Computed values

3C-silicon carbide (space group F-43m), vacancy–phosphorus complex (V_Si–P_Si), 3C polytype, charge -1, spin 1, about Cs symmetry, nucleus: Si with 4 C at 1.82 to 1.92 Å, 1.82 Å from the atom with the most spin, mean of 2 alike by HSE06 (remark: the isotropic part lacks core polarization) => isotropic ²⁹Si hyperfine coupling a 12.4 MHz, axial ²⁹Si hyperfine coupling b (A∥ = a + 2b) -0.46 MHz
silicon, nitrogen–bismuth complex (N_i–Bi_Si), charge +1, spin 1/2, about Cs symmetry, nucleus: Si with 1 N at 1.73 Å and 3 Si at 2.30 to 2.56 Å, with the most spin by r2SCAN on HSE06 geometries (remark: sensitive to the k-mesh; the isotropic part lacks core polarization) => isotropic ²⁹Si hyperfine coupling a -133 MHz, axial ²⁹Si hyperfine coupling b (A∥ = a + 2b) -39.7 MHz
β-silicon nitride (space group P63/m), silicon–germanium complex (Si_N–Ge_Si), charge +2, spin 1/2, on the N site with 3 Si at a mean 1.74 Å, about Cs symmetry, nucleus: Si with 3 N at 1.72 to 1.75 Å, 2.5 Å from the atom with the most spin, mean of 2 alike by r2SCAN on HSE06 geometries (remark: the isotropic part lacks core polarization) => isotropic ²⁹Si hyperfine coupling a -224 MHz, axial ²⁹Si hyperfine coupling b (A∥ = a + 2b) -20.8 MHz
alpha-quartz SiO2 (space group P3221), Al on Si's site next to Zr on Si's site, charge 0, spin 1/2, about C1 symmetry, nucleus: Si with 4 O at 1.60 to 1.62 Å, 3.46 Å from the atom with the most spin by r2SCAN on HSE06 geometries (remark: HSE06, which gave the structure, may spread the hole too far; the isotropic part lacks core polarization) => isotropic ²⁹Si hyperfine coupling a 14.5 MHz, axial ²⁹Si hyperfine coupling b (A∥ = a + 2b) -0.70 MHz